{"formula": "MgSi", "sg": "Pnma", "xc": "DFT-HSE06", "computed band-gap energy [eV]": 0.00}